DFT results

Q: What does PET-OMAD-S (machine-learned potential) give for Zr2NbRu3Si3 [Amm2]?
A: The cell volume per atom is 15 Å³/atom.

Q: What does PET-OMat-S (machine-learned potential) give for SrFe2ZrO6 [R32]?
A: The cell volume per atom is 12 Å³/atom.

Q: What does PBEsol give for AuBiTe$_2$ [P3m1, trigonal]?
A: The calculated band gap E$_g$ is 0.0 eV.

Task: estimate the LAK result for cubic sodium metaniobate (remark: doubtful: it includes the strain energy of another functional's geometry).
Answer: enthalpy of formation -2.7 eV atom⁻¹
In experiments on NaNbO3 (rhombic, Pbcm), the formation enthalpy is -1325 kJ/mol, or -2.747 eV/atom (298 K).